Computed values

1. Hg<sub>2</sub>Mg<sub>2</sub>S<sub>3</sub>Se (space group R3m, #160): SCAN+rVV10 (remark: doubtful: it includes the strain energy of another functional's geometry) formation energy from the elements -0.88 eV/atom
2. AlCoNbLi (space group F-43m, #216): SG4 average volume per atom 12.8 Å³ per atom
3. Fe<sub>2</sub>Zr<sub>2</sub>Ta<sub>3</sub> (space group C2/m, #12), (001) plane strained biaxially by +2.4%: GGA-PBEsol density of electronic states g(E) within roughly 0.2 eV on either side of the Fermi level 1.014 states/eV per atom, elastic strain energy 8.528 meV atom⁻¹, average in-plane stress (σ<sub>xx</sub> + σ<sub>yy</sub>)/2 (tensile > 0) 2.728 GPa
4. PtRuW<sub>2</sub> (space group P4/mmm, #123): HSE03 theoretical energy band gap 0.00 eV